Simulation summary

formula & space group & functional & result \\
\hline
triclinic GeKSe$_{3}$ & P$\bar{1}$, triclinic & r2SCAN+rVV10 & average net Bader charge per K atom 0.83 e; average net Bader charge per Ge atom 1.02 e; average net Bader charge per Se atom -0.62 e \\
PdIn4 & I4/mmm & DFT (r2SCAN) & average net Bader charge per Pd atom -0.87 e; average net Bader charge per In atom 0.22 e \\
monoclinic Ga$_{10}$O$_{20}$Sr$_{3}$Ti & C2/m, monoclinic & DFT (r2SCAN) & average net Bader charge per Sr atom 1.68 e; average net Bader charge per Ga atom 1.95 e; average net Bader charge per Ti atom 2.37 e; average net Bader charge per O atom -1.35 e \\
orthorhombic Br$_{4}$K$_{2}$NaRb & Cmcm, orthorhombic & r2SCAN+rVV10 & average net Bader charge per Rb atom 0.86 e; average net Bader charge per K atom 0.84 e; average net Bader charge per Na atom 0.86 e; average net Bader charge per Br atom -0.85 e \\